Relaxed structures from a DFT study of interstitial Ta at the 90° Shockley partial in Si (Fd-3m)

They can include metastable forms and reference structures, such as a clean host or a free molecule. Learned potentials proposed many of the starting structures, and made any amorphous part.

The defect in the dipole's cell (Si576Ta, charge +1), relaxed in r2SCAN:
577
Lattice="18.8433 -18.9121 -0.0004 21.0148 18.9121 -0.0003 0 0 15.3992" pbc="T T T"
Si 16.465 -12.99 0.042
Si 23.089 -12.989 0.044
Si 18.679 -12.203 0.038
Si 25.261 -12.153 0.037
Si 11.939 -9.839 0.028
Si 9.706 -5.79 0.046
Si 30.754 5.788 0.046
Si 32.97 6.68 0.036
Si 26.255 9.057 0.001
Si 28.495 9.852 0.031
Si 15.165 12.188 0.036
Si 21.756 12.211 0.039
Si 17.347 12.998 0.039
Si 23.971 12.998 0.048
Si 21.018 -16.152 0.1
Si 16.585 -15.348 0.083
Si 7.476 -6.659 0.052
Si 9.695 -3.373 0.068
Si 5.072 -2.75 0.109
Si 31.718 -2.732 0.135
Si 35.394 2.749 0.074
Si 8.65 2.899 0.127
Si 30.867 3.38 0.085
Si 4.349 3.57 0.101
Si 17.256 15.346 0.088
Si 23.876 15.357 0.092
Si 19.431 16.161 0.099
Si 37.977 -0.392 0.185
Si 2.493 0.403 0.193
Si 35.728 0.397 0.243
Si 4.748 -0.393 0.261
Si 31.337 -0.35 0.457
Si 9.092 0.621 0.532
Si 11.36 0.631 1.424
Si 28.967 -0.654 1.546
Ta 29.589 1.76 1.609
Si 15.735 -0.395 1.69
Si 24.607 0.383 1.702
Si 26.404 -3.593 1.824
Si 13.144 -3.475 1.823
Si 19.88 -3.547 1.829
Si 28.635 -2.95 1.824
Si 15.442 -2.741 1.818
Si 22.112 -2.747 1.821
Si 22.36 -0.397 1.76
Si 17.995 0.397 1.754
Si 18.276 2.747 1.814
Si 24.901 2.721 1.824
Si 11.776 2.913 1.783
Si 27.168 3.485 1.816
Si 13.989 3.601 1.801
Si 20.511 3.552 1.826
Si 14.052 5.94 1.842
Si 15.296 -9.837 1.927
Si 21.947 -9.845 1.918
Si 28.522 -9.79 1.865
Si 17.527 -9.056 1.917
Si 24.143 -9.039 1.909
Si 30.739 -6.773 1.862
Si 17.552 -6.694 1.875
Si 24.156 -6.696 1.871
Si 13.082 -5.857 1.878
Si 19.783 -5.906 1.868
Si 26.365 -5.932 1.854
Si 32.904 -5.93 1.949
Si 20.625 5.91 1.866
Si 27.335 5.863 1.877
Si 29.599 6.613 1.944
Si 16.256 6.713 1.864
Si 22.858 6.701 1.875
Si 9.689 6.805 1.859
Si 16.278 9.059 1.905
Si 22.897 9.064 1.917
Si 11.905 9.82 1.865
Si 25.128 9.848 1.929
Si 18.477 9.856 1.916
Si 17.711 -16.145 2.021
Si 19.905 -15.349 2.018
Si 13.098 -12.998 1.971
Si 19.792 -12.994 1.969
Si 15.332 -12.208 1.964
Si 21.989 -12.199 1.963
Si 10.814 -9.031 1.955
Si 10.825 -6.624 1.959
Si 6.32 -5.889 1.981
Si 32.837 -3.582 2.011
Si 6.248 -3.516 2.021
Si 35.011 -2.788 2.028
Si 8.467 -2.649 2.029
Si 5.445 2.769 2.037
Si 34.264 3.552 1.99
Si 7.572 3.664 2.04
Si 7.512 5.996 1.967
Si 29.609 9.024 1.955
Si 18.444 12.209 1.961
Si 25.108 12.219 1.967
Si 20.642 13.003 1.97
Si 20.541 15.358 2.018
Si 22.738 16.151 2.025
Si 1.425 -0.401 2.112
Si 39.035 0.408 2.11
Si 32.108 2.573 2.147
Si 34.7 -0.454 2.195
Si 5.812 0.422 2.21
Si 8.091 -0.311 2.391
Si 32.434 0.258 2.413
Si 12.371 -0.303 3.418
Si 27.874 0.291 3.532
Si 25.624 -0.41 3.628
Si 14.663 0.408 3.59
Si 25.392 -2.758 3.74
Si 12.022 -2.646 3.74
Si 19.059 -0.401 3.69
Si 21.309 0.407 3.698
Si 28.285 2.623 3.748
Si 14.993 2.753 3.718
Si 17.214 3.545 3.743
Si 10.775 3.762 3.733
Si 18.638 -9.844 3.847
Si 25.225 -9.826 3.839
Si 14.165 -9.057 3.847
Si 20.852 -9.052 3.838
Si 27.422 -9.053 3.795
Si 14.191 -6.673 3.807
Si 20.874 -6.695 3.798
Si 27.42 -6.734 3.781
Si 29.64 -6.062 3.782
Si 16.445 -5.907 3.795
Si 23.087 -5.896 3.791
Si 29.657 -3.758 3.774
Si 16.539 -3.542 3.751
Si 23.173 -3.542 3.752
Si 18.798 -2.754 3.752
Si 21.582 2.757 3.754
Si 23.84 3.546 3.759
Si 17.32 5.903 3.784
Si 23.964 5.909 3.794
Si 10.781 6.068 3.772
Si 12.999 6.748 3.771
Si 19.535 6.702 3.795
Si 26.219 6.678 3.807
Si 13.001 9.069 3.791
Si 19.57 9.06 3.836
Si 26.254 9.059 3.848
Si 15.192 9.859 3.828
Si 21.785 9.851 3.847
Si 16.576 -15.347 3.937
Si 16.464 -12.989 3.896
Si 23.087 -12.993 3.894
Si 18.678 -12.202 3.888
Si 25.258 -12.159 3.887
Si 11.924 -9.859 3.879
Si 7.477 -6.66 3.9
Si 9.706 -5.79 3.895
Si 9.696 -3.373 3.917
Si 35.381 2.752 3.95
Si 30.748 3.343 3.895
Si 30.706 5.773 3.878
Si 32.944 6.648 3.896
Si 28.496 9.852 3.879
Si 15.16 12.2 3.872
Si 21.756 12.211 3.89
Si 17.346 12.996 3.895
Si 23.971 12.997 3.898
Si 23.875 15.357 3.943
Si 21.016 -16.154 3.951
Si 31.779 -2.878 3.981
Si 5.071 -2.75 3.958
Si 37.969 -0.395 4.045
Si 2.492 0.402 4.044
Si 8.651 2.899 3.977
Si 4.348 3.567 3.951
Si 17.252 15.342 3.952
Si 19.426 16.159 3.951
Si 4.748 -0.393 4.111
Si 35.716 0.396 4.104
Si 31.311 -0.604 4.373
Si 9.094 0.621 4.381
Si 29.05 -0.617 5.3
Si 11.361 0.632 5.273
Si 15.733 -0.394 5.542
Si 22.372 -0.389 5.624
Si 17.991 0.399 5.609
Si 24.622 0.409 5.585
Si 11.777 2.914 5.632
Si 28.521 -9.796 5.717
Si 30.74 -6.787 5.718
Si 17.553 -6.695 5.725
Si 24.158 -6.697 5.72
Si 13.083 -5.855 5.728
Si 19.784 -5.904 5.719
Si 26.364 -5.929 5.7
Si 26.42 -3.592 5.666
Si 13.144 -3.474 5.673
Si 19.885 -3.545 5.681
Si 28.633 -2.9 5.657
Si 15.441 -2.741 5.669
Si 22.118 -2.74 5.676
Si 18.272 2.749 5.668
Si 24.962 2.751 5.666
Si 27.264 3.523 5.706
Si 13.989 3.602 5.651
Si 20.506 3.553 5.682
Si 14.052 5.941 5.691
Si 20.625 5.911 5.716
Si 27.338 5.894 5.733
Si 16.255 6.717 5.711
Si 22.86 6.701 5.725
Si 9.688 6.8 5.71
Si 16.276 9.064 5.75
Si 11.905 9.81 5.718
Si 13.092 -13.025 5.824
Si 19.792 -12.994 5.819
Si 15.32 -12.213 5.812
Si 21.989 -12.199 5.812
Si 15.293 -9.843 5.777
Si 21.947 -9.846 5.768
Si 17.524 -9.058 5.766
Si 10.816 -9.028 5.805
Si 24.142 -9.04 5.759
Si 10.827 -6.622 5.808
Si 32.916 -5.973 5.816
Si 6.32 -5.89 5.83
Si 34.18 3.516 5.849
Si 7.511 5.993 5.817
Si 29.604 6.622 5.803
Si 29.614 9.03 5.803
Si 22.897 9.064 5.767
Si 25.129 9.846 5.779
Si 18.477 9.854 5.767
Si 18.444 12.206 5.814
Si 25.108 12.217 5.817
Si 20.641 13.002 5.82
Si 17.707 -16.146 5.873
Si 19.903 -15.349 5.867
Si 32.861 -3.642 5.894
Si 6.249 -3.517 5.87
Si 34.996 -2.765 5.883
Si 8.468 -2.65 5.878
Si 31.961 2.62 5.874
Si 5.446 2.767 5.885
Si 7.572 3.662 5.889
Si 20.539 15.357 5.869
Si 22.737 16.15 5.875
Si 1.425 -0.402 5.964
Si 34.631 -0.42 6.044
Si 39.034 0.408 5.962
Si 5.815 0.421 6.058
Si 8.093 -0.311 6.24
Si 32.34 0.293 6.239
Si 12.37 -0.303 7.269
Si 28.041 0.309 7.295
Si 14.661 0.41 7.442
Si 19.063 -0.398 7.543
Si 25.743 -0.401 7.456
Si 27.423 -9.049 7.644
Si 20.879 -6.692 7.647
Si 27.424 -6.73 7.628
Si 29.642 -6.052 7.629
Si 16.448 -5.903 7.645
Si 23.094 -5.889 7.639
Si 29.649 -3.748 7.599
Si 16.542 -3.539 7.6
Si 23.192 -3.533 7.6
Si 18.801 -2.75 7.601
Si 25.413 -2.743 7.581
Si 12.022 -2.646 7.59
Si 21.313 0.411 7.553
Si 28.409 2.649 7.591
Si 14.99 2.754 7.569
Si 21.602 2.76 7.597
Si 17.209 3.55 7.594
Si 23.867 3.553 7.602
Si 10.775 3.761 7.584
Si 17.317 5.909 7.634
Si 23.967 5.914 7.646
Si 10.781 6.065 7.623
Si 12.999 6.745 7.622
Si 19.535 6.702 7.646
Si 13.002 9.064 7.645
Si 16.46 -12.991 7.742
Si 23.089 -12.992 7.743
Si 18.676 -12.203 7.737
Si 25.26 -12.157 7.736
Si 11.932 -9.851 7.728
Si 18.639 -9.843 7.696
Si 25.227 -9.824 7.688
Si 14.17 -9.049 7.697
Si 20.853 -9.05 7.687
Si 7.477 -6.658 7.749
Si 14.195 -6.668 7.657
Si 9.706 -5.789 7.745
Si 30.725 5.791 7.74
Si 26.219 6.685 7.667
Si 32.955 6.662 7.744
Si 19.569 9.059 7.688
Si 26.255 9.063 7.701
Si 15.197 9.843 7.686
Si 21.785 9.85 7.697
Si 28.497 9.854 7.729
Si 15.169 12.176 7.736
Si 21.755 12.21 7.739
Si 17.344 13.002 7.744
Si 23.971 12.997 7.748
Si 21.02 -16.153 7.798
Si 16.562 -15.35 7.783
Si 9.696 -3.373 7.767
Si 31.776 -2.886 7.832
Si 5.072 -2.752 7.808
Si 35.363 2.752 7.791
Si 8.65 2.898 7.827
Si 30.738 3.375 7.761
Si 4.351 3.568 7.799
Si 17.248 15.354 7.801
Si 23.876 15.356 7.792
Si 19.425 16.16 7.801
Si 37.954 -0.395 7.887
Si 2.501 0.403 7.89
Si 35.692 0.398 7.948
Si 4.753 -0.394 7.959
Si 31.336 -0.61 8.241
Si 9.093 0.62 8.231
Si 29.069 -0.619 9.147
Si 11.359 0.632 9.124
Si 15.734 -0.394 9.392
Si 24.675 0.402 9.407
Si 26.367 -5.924 9.547
Si 26.428 -3.587 9.51
Si 13.144 -3.473 9.523
Si 19.891 -3.541 9.528
Si 28.643 -2.899 9.495
Si 15.442 -2.74 9.519
Si 22.127 -2.736 9.52
Si 22.408 -0.387 9.46
Si 17.993 0.4 9.459
Si 18.276 2.75 9.512
Si 24.971 2.747 9.518
Si 11.775 2.914 9.484
Si 27.272 3.483 9.515
Si 13.987 3.603 9.503
Si 20.513 3.553 9.524
Si 14.051 5.942 9.544
Si 15.298 -9.837 9.626
Si 21.949 -9.843 9.616
Si 28.522 -9.795 9.566
Si 17.529 -9.054 9.615
Si 24.144 -9.037 9.607
Si 30.739 -6.782 9.565
Si 17.557 -6.691 9.574
Si 24.162 -6.694 9.568
Si 13.083 -5.854 9.577
Si 19.789 -5.9 9.567
Si 20.627 5.911 9.567
Si 27.343 5.864 9.578
Si 16.254 6.716 9.567
Si 22.861 6.701 9.577
Si 9.688 6.801 9.56
Si 16.276 9.062 9.611
Si 22.898 9.064 9.617
Si 11.904 9.814 9.567
Si 18.476 9.856 9.617
Si 25.128 9.852 9.629
Si 17.712 -16.143 9.711
Si 19.906 -15.348 9.711
Si 13.102 -13.015 9.673
Si 19.794 -12.993 9.666
Si 15.327 -12.207 9.662
Si 21.99 -12.197 9.661
Si 10.817 -9.026 9.655
Si 10.827 -6.621 9.658
Si 32.917 -5.975 9.669
Si 6.321 -5.891 9.681
Si 32.86 -3.645 9.743
Si 6.249 -3.517 9.72
Si 34.992 -2.758 9.735
Si 8.468 -2.65 9.728
Si 31.976 2.659 9.727
Si 5.446 2.768 9.735
Si 34.196 3.526 9.706
Si 7.572 3.662 9.739
Si 7.511 5.994 9.667
Si 29.601 6.63 9.652
Si 29.613 9.034 9.654
Si 18.442 12.209 9.662
Si 25.108 12.221 9.667
Si 20.641 13.002 9.67
Si 20.54 15.357 9.718
Si 22.737 16.149 9.724
Si 1.429 -0.401 9.803
Si 39.042 0.411 9.794
Si 34.633 -0.411 9.903
Si 5.814 0.421 9.909
Si 8.092 -0.311 10.091
Si 32.35 0.324 10.092
Si 12.368 -0.303 11.118
Si 28.059 0.305 11.151
Si 25.758 -0.401 11.306
Si 14.659 0.409 11.29
Si 29.652 -3.739 11.444
Si 16.545 -3.538 11.449
Si 23.194 -3.53 11.447
Si 18.805 -2.75 11.448
Si 25.415 -2.741 11.424
Si 12.022 -2.646 11.439
Si 19.075 -0.399 11.386
Si 21.333 0.406 11.39
Si 28.424 2.648 11.417
Si 14.992 2.753 11.417
Si 21.594 2.757 11.444
Si 17.213 3.546 11.441
Si 23.852 3.546 11.44
Si 10.774 3.763 11.435
Si 18.643 -9.839 11.545
Si 25.228 -9.823 11.537
Si 14.173 -9.046 11.546
Si 20.857 -9.047 11.536
Si 27.424 -9.046 11.493
Si 14.197 -6.665 11.506
Si 20.882 -6.689 11.496
Si 27.426 -6.726 11.475
Si 29.644 -6.044 11.478
Si 16.45 -5.901 11.494
Si 23.096 -5.887 11.487
Si 17.319 5.903 11.485
Si 23.969 5.909 11.496
Si 10.781 6.069 11.474
Si 12.998 6.75 11.474
Si 19.535 6.702 11.495
Si 26.224 6.682 11.503
Si 13 9.071 11.497
Si 19.57 9.059 11.536
Si 26.256 9.061 11.547
Si 15.193 9.856 11.544
Si 21.785 9.852 11.547
Si 21.018 -16.153 11.646
Si 16.585 -15.342 11.628
Si 16.471 -12.984 11.59
Si 23.088 -12.991 11.592
Si 18.683 -12.198 11.585
Si 25.259 -12.156 11.586
Si 11.935 -9.846 11.578
Si 7.477 -6.66 11.602
Si 9.706 -5.789 11.595
Si 9.695 -3.373 11.617
Si 35.397 2.763 11.631
Si 30.75 3.397 11.617
Si 4.349 3.569 11.648
Si 30.731 5.804 11.586
Si 32.962 6.669 11.592
Si 28.498 9.852 11.582
Si 15.162 12.195 11.6
Si 21.756 12.211 11.589
Si 17.344 13.002 11.593
Si 23.971 12.998 11.599
Si 17.247 15.352 11.648
Si 23.876 15.357 11.642
Si 19.425 16.16 11.649
Si 31.78 -2.871 11.678
Si 5.072 -2.75 11.657
Si 37.984 -0.392 11.723
Si 2.493 0.403 11.738
Si 8.65 2.9 11.678
Si 4.748 -0.394 11.808
Si 35.744 0.413 11.773
Si 31.362 -0.592 12.095
Si 9.092 0.621 12.082
Si 29.083 -0.618 13.013
Si 11.359 0.631 12.974
Si 15.734 -0.394 13.238
Si 28.632 -2.894 13.337
Si 22.409 -0.39 13.311
Si 17.994 0.398 13.3
Si 24.68 0.392 13.258
Si 11.776 2.913 13.333
Si 27.232 3.518 13.283
Si 28.522 -9.788 13.417
Si 30.738 -6.767 13.419
Si 17.558 -6.688 13.424
Si 24.161 -6.695 13.417
Si 13.084 -5.854 13.427
Si 19.789 -5.9 13.416
Si 26.367 -5.925 13.394
Si 26.419 -3.588 13.356
Si 13.144 -3.473 13.372
Si 19.891 -3.541 13.377
Si 15.443 -2.74 13.367
Si 22.127 -2.739 13.368
Si 18.275 2.748 13.362
Si 24.947 2.743 13.36
Si 13.989 3.602 13.351
Si 20.509 3.553 13.372
Si 14.052 5.941 13.392
Si 20.626 5.911 13.414
Si 27.347 5.889 13.428
Si 16.256 6.713 13.415
Si 22.859 6.701 13.423
Si 9.688 6.806 13.411
Si 11.904 9.825 13.42
Si 13.116 -13.003 13.519
Si 19.794 -12.993 13.517
Si 15.338 -12.199 13.509
Si 21.99 -12.197 13.511
Si 15.302 -9.831 13.475
Si 21.948 -9.844 13.466
Si 17.532 -9.05 13.464
Si 10.818 -9.024 13.504
Si 24.144 -9.037 13.457
Si 10.827 -6.62 13.508
Si 6.32 -5.89 13.531
Si 32.907 -5.934 13.533
Si 34.235 3.543 13.538
Si 7.511 5.997 13.517
Si 29.616 6.621 13.507
Si 29.616 9.029 13.51
Si 16.278 9.058 13.458
Si 22.897 9.064 13.466
Si 25.13 9.845 13.479
Si 18.478 9.854 13.465
Si 18.445 12.206 13.509
Si 25.109 12.217 13.518
Si 20.642 13.003 13.519
Si 17.716 -16.143 13.563
Si 19.909 -15.348 13.564
Si 32.835 -3.588 13.622
Si 6.248 -3.516 13.57
Si 34.993 -2.758 13.58
Si 8.467 -2.65 13.578
Si 32.034 2.674 13.555
Si 5.444 2.769 13.585
Si 7.571 3.664 13.59
Si 20.543 15.358 13.565
Si 22.739 16.151 13.574
Si 1.428 -0.4 13.658
Si 34.704 -0.404 13.715
Si 39.04 0.411 13.65
Si 5.812 0.422 13.758
Si 8.09 -0.311 13.941
Si 32.469 0.364 13.88
Si 12.371 -0.304 14.968
Si 27.959 0.237 14.984
Si 14.663 0.408 15.139
Si 25.688 -0.462 15.184
Si 19.064 -0.399 15.231
Si 21.316 0.408 15.231
Si 28.134 2.593 15.214
Si 27.426 -9.037 15.344
Si 20.872 -6.7 15.347
Si 27.427 -6.714 15.327
Si 29.645 -6.024 15.332
Si 16.451 -5.9 15.344
Si 23.084 -5.905 15.338
Si 29.646 -3.71 15.287
Si 23.168 -3.556 15.3
Si 16.544 -3.538 15.298
Si 18.803 -2.751 15.297
Si 25.386 -2.787 15.281
Si 12.022 -2.646 15.289
Si 14.993 2.752 15.267
Si 21.59 2.758 15.293
Si 17.213 3.545 15.292
Si 23.85 3.549 15.291
Si 10.775 3.762 15.283
Si 17.32 5.903 15.334
Si 23.963 5.91 15.344
Si 10.781 6.068 15.322
Si 12.998 6.748 15.322
Si 19.536 6.701 15.344
Si 13.002 9.069 15.343
Si 18.637 -9.845 15.395
Si 25.229 -9.818 15.387
Si 20.851 -9.055 15.387
Si 14.176 -9.043 15.396
Si 14.198 -6.664 15.356
Si 26.218 6.675 15.358
Si 19.57 9.059 15.386
Si 15.195 9.851 15.386
Si 21.785 9.851 15.396
